r2SCAN+rVV10//rev-vdW-DF2 gives the Br-transfer step from adsorbed SiBr₄ to the Mo(111) surface, SiBr₄* → SiBr₃* + Br* (remark: the same calculation in rev-vdW-DF2 missed its lab check; it probably has a faster way to split; no saddle, as the path falls straight to the products; a reactant or product has no intact minimum; further bonds break past the saddle) an energy of the proposed path's top relative to the gas-phase reactant of -0.68 eV.
r2SCAN+rVV10//rev-vdW-DF2 predicts that the reaction RhCl3* → RhCl2* + Cl* on Rh(111) precovered with 15.9 Zn per nm² (1.01 nm² cell) (remark: the same calculation in rev-vdW-DF2 missed its lab check on clean surfaces' barriers; the energy of spin polarization is rev-vdW-DF2's; no saddle, as the path falls straight to the products; the slab's lower magnetic state isn't used; a reactant or product has no intact minimum) has an energy of the proposed path's top relative to the gas-phase reactant of -1.87 eV.
RPBE//rev-vdW-DF2 predicts that the splitting of surface-bound SiCl₃N(CH₃)₂ into surface-bound SiCl₂N(CH₃)₂ and one chlorine adatom on the molybdenum/silicon-terminated (110) face of tetragonal MoSi₂ (remark: no saddle was found on the path) has an energy of the proposed path's top relative to the gas-phase reactant of 0.16 eV.
optB88-vdW//rev-vdW-DF2 predicts that the reaction SiH3N(CH3)2* → N(CH3)2* + SiH3* on Si-terminated C54-TiSi2(111) precovered with 3.7 N(CH3)2 per nm² (1.36 nm² cell) (remark: the same calculation in rev-vdW-DF2 missed its lab check on clean surfaces' barriers; the layer rearranges into a higher form than its reference, and a lower one may exist; the barrier may be far too high, as the top wasn't joined to the reactant; no saddle, as the path falls straight to the products) has an energy of the proposed path's top relative to the gas-phase reactant of 0.57 eV.
RPBE//rev-vdW-DF2 predicts that the H-transfer step from adsorbed AlHCl₂ to the Co(0001) surface, AlHCl₂* → AlCl₂* + H* (remark: no saddle, as the path falls straight to the products; the top lies below the separated reactants or products) has an energy of the proposed path's top relative to the gas-phase reactant of -0.68 eV.
optB88-vdW//rev-vdW-DF2 predicts that the reaction Ir(CH2CHCH2)3* → Ir(CH2CHCH2)2* + CH2CHCH2* on Ir(111) precovered with 5.6 CO per nm² (1.61 nm² cell) (remark: the same calculation in rev-vdW-DF2 missed its lab check on clean surfaces' barriers; the barrier may be too high, as the path starts above the reactants' lowest state; any barrier to entering the layer is left out; no saddle was found on the path) has an energy of the proposed path's top relative to the gas-phase reactant of -0.78 eV.